Simulation summary

At the r2SCAN level, La2ScRhPd2Sn3 (Amm2, orthorhombic) shows a bare Drude plasma energy of 2.79 eV, a smallest principal Drude plasma energy ħω_p of 2.32 eV, a lowest plasmon energy ħω_pl of 13.28 eV, a solar energy absorption of an opaque layer of 48 %, a daylight transmission at 10 nm thickness of 22 % and an energy width ΔE of the hyperbolic window of 0.00 eV.

According to r2SCAN+U, BaMgMoF7 (P2_1/c, monoclinic) has an average Ba Bader charge of 1.77 e, an average Mg Bader charge of 1.79 e, an average Mo Bader charge of 2.17 e and an average F Bader charge of -0.82 e.